First-principles data

| compound | space group | functional | remark | heat of formation [eV/atom] | experiment |
|---|---|---|---|---|---|
| Cu$_2$CdSiSe$_3$Te | Cm | PET-OMat-S (machine-learned potential) | - | -0.32 | - |
| LaFe | R$\bar{3}$m | r2SCAN | doubtful: it relaxed to a cell whose proportions differ from the given one's by over 8% | 0.20 | - |
| Magnéli phase Ti$_6$O$_{11}$ | - | SevenNet-l3i5 (machine-learned potential) | - | -3.00 | formation enthalpy -5248.1 kJ/mol, or -3.1996 eV/atom (298 K) |
| cesium silver bismuth iodide double perovskite | - | PBEsol | - | -1.04 | - |